Computed values

InSbTe$_2$ (space group R3m), (11$\bar{2}$0) slab, 10.7 Å thick layer by sX-LDA → theoretical smallest direct gap 0.269 eV
Mg2CdZnO4 (space group I-42m), (100) surface, 4.7 Å film by PBEsol → theoretical smallest direct gap 0.265 eV
calcium metaniobate (CaNb$_2$O$_6$) (space group C2/m), (010) slab, 5.7 Å thick layer by HSE06 → theoretical smallest direct gap 5.082 eV
bismuth indate (BiInO$_3$) (space group R3c) by HISS+SOC → theoretical smallest direct gap 4.719 eV